First-principles data

compound; system; theory; remark; in-plane infrared intensity Ix + Iy per cell [km/mol]
α-cristobalite SiO2(101) with 4.9 single silanols per nm²; "band of the Si-O stretch of OH bonded to Si (mixed with the motion of the slab's own bonds; bend of OH bonded to Si; 3 modes per cell) at the reacting site after the step Hf-O-H* + HfCl4 → Hf-O-HfCl3* + HCl (earlier: HfCl4 binds at O-H and loses Cl as HCl, then H2O replaces the grafted group's Cl with OH, releasing HCl (three times)), 1.6 nm² cell"; DFT-PBEsol; "not checked against measurements; the product may have lower forms; rough, from few k-points"; 130